Simulation summary

Mn solute at the Σ13 (431)/[-111] symmetrical tilt grain boundary of bcc Mo, one solute atom per 1.01 nm² by DFT (r2SCAN) (remark: this method missed its lab check) → solute segregation energy to the lowest-energy site from a substitutional site in bulk Mo (negative if bound) -0.34 eV